With ωB97X-D3(BJ), we obtain for gaseous ZrS⁻ (doublet, anion of: zirconium monosulfide) a zero-point energy of 0.032 eV and a vibrational wavenumber in the harmonic approximation of 511 cm-1. Calculations on gaseous WCl3Br2⁺ (singlet, cation of: dibromotrichlorotungsten) with ωB97X-D3(BJ) yield a zero-point energy of 0.174 eV, a harmonic wavenumber of the lowest-frequency vibration of 42 cm-1 and a maximum harmonic vibrational wavenumber of 461 cm-1. Calculations on gaseous HfCp2Br (name: bromobis(cyclopentadienyl)hafnium) with ωB97X-D3(BJ) yield a zero-point energy of 4.651 eV. With ωB97X-D3(BJ), we obtain for gaseous Ge(O)H2⁻ (doublet, anion of: dihydridooxogermanium) a zero-point energy of 0.408 eV. Calculations on gaseous ReH3⁻ (quartet, anion of: rhenium trihydride) with ωB97X-D3(BJ) (remark: the ion may have a lower form) yield a zero-point energy of 0.435 eV. Calculations on gaseous ZrCp(NMe2)2⁺ (singlet, cation of: (cyclopentadienyl)bis(dimethylamido)zirconium) with ωB97X-D3(BJ) yield a zero-point energy of 6.831 eV. With ωB97X-D3(BJ), we obtain for gaseous AlCl2(NC4H8)⁻ (doublet, anion of: dichloro(pyrrolidino)aluminium) a zero-point energy of 3.319 eV. Calculations on gaseous IrOCl2 (name: dichlorooxoiridium) with ωB97X-D3(BJ) yield a zero-point energy of 0.148 eV. With ωB97X-D3(BJ), we obtain for gaseous Ni(C2Me2)(CO)2 (name: (2-butyne)dicarbonylnickel) a zero-point energy of 2.808 eV. With ωB97X-D3(BJ), we obtain for gaseous Rh(C2H4)⁺ (triplet, cation of: (ethylene)rhodium) a zero-point energy of 1.464 eV, a harmonic wavenumber of the lowest-frequency vibration of 312 cm-1 and a maximum harmonic vibrational wavenumber of 3246 cm-1. With ωB97X-D3(BJ), we obtain for gaseous AlFI (name: fluoroiodoaluminium) a zero-point energy of 0.083 eV. Calculations on gaseous SeH(NEtMe)⁻ (doublet, in loosely held pieces, anion of: (ethylmethylamido)hydridoselenium) with ωB97X-D3(BJ) yield a zero-point energy of 3.079 eV. With ωB97X-D3(BJ), we obtain for gaseous Te(tBu)F⁺ (doublet, cation of: (tert-butyl)fluorotellurium) a zero-point energy of 3.363 eV. With ωB97X-D3(BJ), we obtain for gaseous HfCpF2⁻ (singlet, anion of: (cyclopentadienyl)difluorohafnium) a zero-point energy of 2.349 eV. With ωB97X-D3(BJ), we obtain for gaseous V(NMe2)2 (name: bis(dimethylamido)vanadium) a zero-point energy of 4.426 eV. Calculations on gaseous RuO2Br2 (name: dibromodioxoruthenium) with ωB97X-D3(BJ) yield a zero-point energy of 0.232 eV, a harmonic wavenumber of the lowest-frequency vibration of 98 cm-1 and a maximum harmonic vibrational wavenumber of 1078 cm-1.